First-principles data

Within r2SCAN+rVV10, Rb2LiTaSe4 (space group Fddd) is found to have a magnitude of the Li quadrupole coupling constant of 0.043 MHz, a highest pure quadrupole resonance frequency of lithium of 0.022 MHz, a Ta-site V_zz of -6.99 ×10²¹ V/m², an EFG asymmetry (Ta) of 0.25, a magnitude of the Ta quadrupole coupling constant of 536 MHz and a highest pure quadrupole resonance frequency of tantalum of 114 MHz.

ZrSbS4 (space group C2/m) was studied in r2SCAN+rVV10, where its magnitude of the Sb quadrupole coupling constant equals 41.7 MHz and its highest pure quadrupole resonance frequency of antimony equals 12.2 MHz.

Within r2SCAN+rVV10, Cs2HgGaI3 (space group Immm) is found to have a magnitude of the Ga quadrupole coupling constant of 82.9 MHz and a highest pure quadrupole resonance frequency of gallium of 41.6 MHz.

BaTiNiP2 (space group #119) was studied in r2SCAN, where its magnitude of the Ti quadrupole coupling constant equals 21.8 MHz, its highest pure quadrupole resonance frequency of titanium equals 4.68 MHz, its Ni-site V_zz equals 2.71 ×10²¹ V/m², its EFG asymmetry (Ni) equals 0.00, its magnitude of the Ni quadrupole coupling constant equals 10.6 MHz and its highest pure quadrupole resonance frequency of nickel equals 5.31 MHz.

Bi2NiGeO6 (space group #146) was studied in r2SCAN+U, where its magnitude of the Ge quadrupole coupling constant equals 6.62 MHz and its highest pure quadrupole resonance frequency of germanium equals 1.10 MHz.

Within r2SCAN+U, Sc2VMoO6 (space group R3) is found to have a magnitude of the Mo quadrupole coupling constant of 0.201 MHz and a highest pure quadrupole resonance frequency of molybdenum of 0.060 MHz.

Pr3Ni6Ga2 (space group #229) was studied in r2SCAN, where its magnitude of the Ga quadrupole coupling constant equals 13.6 MHz and its highest pure quadrupole resonance frequency of gallium equals 6.81 MHz.

BaNi3Cu2 (space group #191) was studied in r2SCAN, where its magnitude of the Ni quadrupole coupling constant equals 10.2 MHz, its highest pure quadrupole resonance frequency of nickel equals 5.50 MHz, its Cu-site V_zz equals -6.38 ×10²¹ V/m², its EFG asymmetry (Cu) equals 0.00, its magnitude of the Cu quadrupole coupling constant equals 33.9 MHz and its highest pure quadrupole resonance frequency of copper equals 17.0 MHz.

Within r2SCAN, Zr2TiZnN (space group P4/mmm) is found to have a magnitude of the Ti quadrupole coupling constant of 68.9 MHz, a highest pure quadrupole resonance frequency of titanium of 14.8 MHz, a Zn-site V_zz of -1.55 ×10²¹ V/m², an EFG asymmetry (Zn) of 0.00, a magnitude of the Zn quadrupole coupling constant of 4.56 MHz and a highest pure quadrupole resonance frequency of zinc of 1.37 MHz.

Hf5ZrAl3 (space group #193) was studied in r2SCAN, where its magnitude of the Al quadrupole coupling constant equals 2.49 MHz and its highest pure quadrupole resonance frequency of aluminum equals 0.725 MHz.

T′-La2CuO4 (space group I4/mmm) was studied in r2SCAN, where its magnitude of the Cu quadrupole coupling constant equals 20.7 MHz and its highest pure quadrupole resonance frequency of copper equals 10.4 MHz.

Pt2CuB (space group #63) was studied in r2SCAN, where its magnitude of the B quadrupole coupling constant equals 0.161 MHz and its highest pure quadrupole resonance frequency of boron equals 0.082 MHz.